wurtzite AlN (P63mc), Ba on Al's site, charge -1 by r2SCAN meta-GGA => smallest eigenvalue of the on-site force-constant matrix of Ba 16.1 eV/Å², middle eigenvalue of the on-site force-constant matrix of Ba 16.1 eV/Å², Ba self-force constant along the stiffest principal axis 18.1 eV/Å²